First-principles data

With DFT (r2SCAN), we obtain for CaPt3Ga4 [P4/mmm] an imaginary part of the interband dielectric function at 0.5 eV of 91, an imaginary part of the interband dielectric function at 0.75 eV of 60, an imaginary part of the interband dielectric function at 1 eV of 47, an imaginary part of the interband dielectric function at 1.25 eV of 24, an imaginary part of the interband dielectric function at 1.5 eV of 15 and an imaginary part of the interband dielectric function at 2 eV of 8.1.
With r2SCAN+U+rVV10, we obtain for Ca2NiO3Br [No. 129] an imaginary part of the interband dielectric function at 0.5 eV of 9.4, an imaginary part of the interband dielectric function at 0.75 eV of 12, an imaginary part of the interband dielectric function at 1 eV of 4.5, an imaginary part of the interband dielectric function at 1.25 eV of 1.9, an imaginary part of the interband dielectric function at 1.5 eV of 1.8 and an imaginary part of the interband dielectric function at 2 eV of 1.2.